r2SCAN run on SrAcCuO4 in Cmcm finished: electron DOS mass m_de = 2.0 m_e, effective density of states in the conduction band at 300 K = 7.1e+19 cm⁻³, energy of the next same-spin conduction band above the lowest conduction band = 0.23 eV, hole eff. mass = 0.44 m_e, density-of-states mass m_d* for holes = 1.5 m_e, effective valence band density of states (300 K) = 4.7e+19 cm⁻³
r2SCAN run on TlAg6F12 in R-3 finished: closest Tl–F contact distance = 2.17 Å, closest Ag–F contact distance = 2.18 Å
r2SCAN run on orthorhombic CGeSiY4 in Cmcm, orthorhombic finished: ρλ along the worst axis = 143 ×10⁻¹⁶ Ω m²
r2SCAN run on Hf3Zr3FeBi2 in P-62m (remark: metallic, and in good metals electrons carry most of the heat) finished: bulk/shear modulus ratio = 1.84, longitudinal wave velocity = 4.21 km/s, shear sound velocity = 2.37 km/s, average sound velocity = 2.63 km/s, Debye temperature θ_D = 280 K, amorphous limit of the lattice thermal conductivity = 0.64 W/m·K
r2SCAN run on CeCd3P3 in P63/mmc finished: magnetic moment = 0.0 μ_B/atom
r2SCAN+rVV10 run on triclinic C22H16O in P-1, triclinic finished: theoretical min. direct gap = 2.10 eV
r2SCAN+U run on monoclinic Co2Li5Ni5O12 in C2, monoclinic finished: formation enthalpy = -1.5 eV atom⁻¹
r2SCAN run on tetragonal CaGe2IrZn in I-4m2, tetragonal finished: K_0 = 98 GPa